First-principles data

bare monoclinic HfO2(-111), gain peak (mostly the rock of CH3 bonded to N; the lower in wavenumber of 2 such) in the infrared difference spectrum (after less before, reacting groups only, field normal to the surface, 20 cm-1 line width) of the step SiMe3(NMe2) → SiMe3* + NMe2*, 1.3 nm² cell
functional: r2SCAN+rVV10
remark: not checked against measurements; the product may have lower forms
ΔI_IR gained per cell (equal-height single line): 3.3 km/mol

hydroxylated α-cristobalite SiO2(101) (single silanols, 4.9 OH/nm²), gain peak (mostly the C-H stretch of CH bonded to two C and O) in the infrared difference spectrum (after less before, reacting groups only, field normal to the surface, 20 cm-1 line width) of the step O-H* + Hf(OiPr)4 → O-Hf(OiPr)3* + iPrOH, 1.6 nm² cell
functional: r2SCAN+rVV10
remark: not checked against measurements; the product may have lower forms
ΔI_IR gained per cell (equal-height single line): 30 km/mol

β-Si3N4(0001) with 6.0 NH2/nm² and 6.0 NH/nm², gain peak (mostly the N-H stretch of hydrogen-bonded NH2 bonded to Hf and Si) in the infrared difference spectrum (after less before, reacting groups only, field normal to the surface, 20 cm-1 line width) of the step N-H* + HfI4 → N-HfI3* + HI, 1.5 nm² cell
functional: r2SCAN+rVV10
remark: not checked against measurements; the product may have lower forms
ΔI_IR gained per cell (equal-height single line): 17 km/mol

Si(001)-(2×1) surface terminated with hydrogen except at the reaction site, gain peak (mostly the antisymmetric deformation of CH3 bonded to Si) in the infrared difference spectrum (after less before, reacting groups only, field normal to the surface, 20 cm-1 line width) of the step SiH3CH3(g) → SiH2CH3* + H* (at the two atoms of one dimer (bare Ge and bare Ge)), 2.4 nm² cell
functional: r2SCAN+rVV10
remark: not checked against measurements; the product may have lower forms
ΔI_IR gained per cell (equal-height single line): 5.8 km/mol

Ru(0001) with a (2×2) O adlayer at quarter-monolayer coverage in hcp hollows, gain peak (mostly the antisymmetric deformation of CH3 bonded to Si) in the infrared difference spectrum (after less before, reacting groups only, field normal to the surface, 20 cm-1 line width) of the step SiMe3(NMe2) → SiMe3* + NMe2*, 1.0 nm² cell
functional: r2SCAN+rVV10
remark: not checked against measurements; the product may have lower forms
ΔI_IR gained per cell (equal-height single line): 5.5 km/mol